| compound | space group | case | functional | elastic strain energy [meV/atom] | mean biaxial stress (tension positive) [GPa] |
|---|---|---|---|---|---|
| Bi1 In1 O4 | Cmmm, No. 65 | -1.5% biaxial strain in the (001) plane | SevenNet-l3i5 (machine-learned potential) | 3.875 | -3.002 |